Task: estimate the PBEsol at r2SCAN's lattice result for O_N in disilicon dinitride oxide (Si2N2O) (Cmc2_1, no. 36) (q = -1, point group C1).
Answer: bond length O-Si (the shortest at the defect) 1.597 Å

Task: estimate the DFT-LDA result for antiparallel bilayer HfS2 with AbC AcB stacking (4 GPa out-of-plane compression, bottom-to-top site notation, anions capitalized) (remark: not checked against measurements).
Answer: interlayer spacing between the facing atomic planes 2.574 Å, electrostatic potential step (vacuum above minus below) 62.4 mV, interlayer shear mode of rigid layers 22.1 cm-1, interlayer breathing mode of rigid layers 54.7 cm-1 and mean electrostatic potential at the upper layer's atoms minus the lower's 42.3 mV

Task: estimate the BEEF-vdW on rev-vdW-DF2 geometries result for an ordered monolayer of the phosphonic acid C18H39O3P (R-PO(OH)2 → RPO3H* + ½ H2, R = octadecyl) on pristine Au(111) (1-molecule cell, 3.43 molecules/nm²) (remark: not checked against measurements; without the herringbone reconstruction).
Answer: reaction energy per molecule (from the uncoated surface and the gas, negative if favourable) -1.24 eV and work function of the uncoated surface 5.34 eV

Task: estimate the transition-state theory on HSE06-D3(BJ)//r2SCAN+rVV10 result for the reaction O-[C4H13NSi]* + MoO2Cl2 → O-MoOCl2(O[C4H13NSi])* at a full inhibitor layer of bis(dimethylamino)dimethylsilane (bound by SiMe2(NMe2)2 + 2 H* → SiC4H13N* + C2H7N; 2.0 per nm²), less one molecule per cell, on a-WO3 surface (4.1 OH nm⁻²) representing the native oxide of tungsten (1.46 nm² supercell, gas pressure 10 Pa) (remark: not checked against measurements; one patch of a glass that a learned potential made; with estimated vibrations).
Answer: log10 of the rate constant of the reaction from the adsorbed state in s⁻¹ (400 °C) -0.7

Q: What does LAK on r2SCAN geometries give for an O atom (bonded to 2 In, 1 Ga and 1 Zn; to 1 In, 1 Ga and 1 Zn without the defect; 3.54 Å from the defect) at an O vacancy (charge +2; the missing O was bonded to 2 In and 1 Zn; nearest metals Zn at 2.0 Å, In at 2.3 Å, In at 2.6 Å, Ga at 3.2 Å and Zn at 3.3 Å) in amorphous In-Ga-Zn oxide (In:Ga:Zn = 3:1:2) (remark: such values missed their lab check; a learned potential made the glass; the sign means little, as η is near 1)?
A: The quadrupole coupling C_Q of ¹⁷O is -1.97 MHz.

Q: What does r2SCAN meta-GGA give for an amorphous Al2O3/amorphous InGa3Zn2O8 heterostructure (interface no. 1) (remark: one small model of the interface; the same calculation in HSE06 missed its lab check)?
A: The valence band offset (VBM of amorphous InGa3Zn2O8 less that of amorphous Al2O3) is -0.19 eV and the conduction band offset (CBM of amorphous Al2O3 less that of amorphous InGa3Zn2O8) is 2.86 eV.

Q: What does r2SCAN meta-GGA give for a Ga atom (bonded to 4 O; 3.92 Å from the defect) at an O vacancy holding one H (charge +1; as H on metal; the missing O was bonded to 3 Ga; nearest metals Ga at 2.0 Å, Ga at 2.2 Å, Ga at 2.7 Å, Ga at 3.0 Å and Ga at 3.3 Å) in amorphous In-Ga-O with In:Ga = 1:5 (remark: not checked against measurements; a learned potential made the glass; includes a lasting rearrangement of the glass; without the cell's charged background, about 0.2 eV higher per unit of positive charge; with the core hole its sign may differ)?
A: The initial-state Ga 1s binding-energy shift (relative to its element's mean in the defect-free film) is 0.13 eV and the initial-state Ga 1s binding-energy shift (relative to the same atom without the defect) is 0.09 eV.

Task: estimate the LAK on r2SCAN geometries result for an In atom (bonded to 6 O; 2.60 Å from the defect) at an O vacancy holding two H (charge +2; as one H on metal and a hydroxyl; the missing O was bonded to 2 In, 1 Ga and 1 Zn; nearest metals In at 2.0 Å, Zn at 2.1 Å, Ga at 2.3 Å, In at 2.8 Å and Zn at 3.2 Å) in non-crystalline InGaZnO4 (remark: such values missed their lab check, which had only other elements; a learned potential made the glass).
Answer: quadrupole coupling C_Q of ¹¹⁵In 187 MHz

Task: estimate the r2SCAN+rVV10//rev-vdW-DF2 result for HN(CH3)2/IrSi(011), Si-terminated, axes b < a < c (remark: the same calculation in rev-vdW-DF2 missed its lab check).
Answer: adsorption energy (negative if bound) -1.98 eV and formation energy (against CH4(g), NH3(g) and H2(g)) 0.13 eV

Q: What does ωB97M-V//ωB97X-D3(BJ) give for gaseous TeMe(CF3) (name: methyl(trifluoromethyl)tellurium)?
A: The Te 5p share of the extra electron's orbital in the relaxed anion is 58 %, the C 2s share of the extra electron's orbital in the relaxed anion is 16 %, the C 2p share of the extra electron's orbital in the relaxed anion is 12 %, the F 2p share of the extra electron's orbital in the relaxed anion is 6 %, the share of the extra electron's orbital in the relaxed anion that lies outside the free atoms' occupied shells is 8 % and the root-mean-square radius of the extra electron's orbital in the relaxed anion is 2.1 Å.

Task: estimate the r2SCAN+rVV10 result for wurtzite Al0.75Sc0.25N with Ca on 8.33% of the cation sites and Ti on 8.33% of the cation sites (stress-free, one quasi-random Al28Sc12Ti4Ca4N48 cell, single domain) (remark: not checked against measurements).
Answer: piezoelectric constant e33 2.38 C/m², piezoelectric constant e31 -0.65 C/m², piezoelectric constant e15 -0.26 C/m² and piezoelectric constant e31,f of a clamped film -2.14 C/m²

Task: estimate the optB88-vdW//r2SCAN+rVV10 result for bis(cyclopentadienyl)cobalt adsorbed on a full inhibitor layer of bis(dimethylamino)dimethylsilane (bound by SiMe2(NMe2)2 + H* → SiC4H12N* + C2H7N; 2.1 per nm²), less one molecule per cell, on amorphous SiO2 with 4.1 OH per nm² (1.45 nm² cell) (remark: not checked against measurements; one patch of a glass that a learned potential made; the reference layer relaxed to a lower form; the slab has a lower form).
Answer: molecular adsorption energy (negative if bound) -0.94 eV

Q: What does r2SCAN+rVV10 give for wurtzite Al0.75Sc0.25N with 16.7% La on the cation sublattice ((0001) thin film, -3% epitaxial strain, one Al28Sc12La8N48 SQS supercell, lowest unconstrained path found for ferroelectric switching of 48 f.u.) (remark: the saddle is unconfirmed)?
A: The volume per cation site (at the transition state) is 25.22 Å³, the c/a ratio (at the transition state) is 1.677 and the calculated band gap (at the transition state) is 2.39 eV.

Task: estimate the r2SCAN+rVV10//rev-vdW-DF2 result for cleavage of a bond to I in SiI2OCH(CH2N(CH3)2)(CH3)* forming SiIOCH(CH2N(CH3)2)(CH3)* and I* on NiSi(111) terminated by a mixed Ni/Si layer (remark: not checked against measurements).
Answer: reaction energy (each species adsorbed separately) -0.46 eV

Task: estimate the RPBE//rev-vdW-DF2 result for the decomposition of chemisorbed or physisorbed SiH3F to surface-bound SiH2F and H on Si/Ti-terminated Ti5Si3(0001) (remark: the program warned about an electronic state; the saddle has no imaginary mode on a rigid slab; its magnetic state may differ from rev-vdW-DF2's; the barrier may be too low, as DFT didn't follow the whole path; it probably has a faster way to split; the saddle is mainly another motion than the bond's breaking).
Answer: activation barrier from the adsorbed reactant 0.61 eV

Q: What does r2SCAN meta-GGA give for an O atom (bonded to 1 Ga and 2 Zn; to 2 Ga and 2 Zn without the defect; 1.87 Å from the defect) at interstitial H (charge -1; as a hydroxyl; nearest metals Ga at 2.3 Å, Zn at 2.4 Å, Zn at 2.5 Å, Zn at 2.6 Å and Zn at 2.6 Å) in a-InGaZnO (In:Ga:Zn = 1:3:6) (remark: not checked against measurements; a learned potential made the glass; metals trap two of the electrons, and in HSE06 such forms are almost never as stable as charge +1; includes a lasting rearrangement of the glass; without the cell's charged background, about 0.2 eV higher per unit of positive charge; with the core hole its sign may differ)?
A: The initial-state O 1s binding-energy shift (relative to its element's mean in the defect-free film) is -0.24 eV and the initial-state O 1s binding-energy shift (relative to the same atom without the defect) is -0.85 eV.